Computed values

* face-centered cubic gold(001) surface, thickness t = 12.2 Å: DFT-PBE (remark: doubtful: it includes the strain energy of another functional's geometry) surface energy 0.89 J/m2; vs experiment: Au (Fm-3m): mean surface energy = 1.41 J/m² (at melting point, in vacuum, zero creep)
* TiNbO4 (Cmmm), (100) surface, 9.9 Å film: DFT-PBE (remark: doubtful: it includes the strain energy of another functional's geometry) surface energy 0.73 J/m2
* niobium vanadium nitride Nb3VN4 (P-6m2, hexagonal), (11-20) face, thickness t = 4.4 Å: DFT-PBE (remark: doubtful: it includes the strain energy of another functional's geometry) surface energy 2.59 J/m2
* B2 IrAl(110) surface (Pm-3m, cubic), thickness t = 12.7 Å: DFT-PBE (remark: doubtful: it includes the strain energy of another functional's geometry) surface energy 1.72 J/m2